First-principles data

[PBEsol] Na₂CuBr₃ [#164] (remark: without LO-TO splitting): highest phonon wavenumber at q = 0 (without LO–TO splitting) = 212 cm^-1
[revPBE] Pb₂STe [#12], ordered R3̄m structure (remark: doubtful: it includes the strain energy of another functional's geometry): ΔE relative to the C2/m configuration = -15.89 meV/atom